Simulation summary

transition-state theory on optB88-vdW//r2SCAN+rVV10 predicts that MoO2Cl2 adsorbed on a full inhibitor layer of bis(dimethylamino)dimethylsilane (bound by SiMe2(NMe2)2 + H* → SiC4H12N* + C2H7N; 0.7 per nm²) on methyl-functionalized amorphous SiO2 (model of SiOCH) with 2.8 Si-CH3/nm² and 1.4 OH/nm² (1.45 nm² cell, gas at 10 Pa) (remark: not checked against measurements; one patch of a glass that a learned potential made; the slab may have a lower form; with estimated vibrations) has a log₁₀ of the equilibrium fractional surface coverage of the undissociated molecule at 400 °C, reactions excluded of -8.6.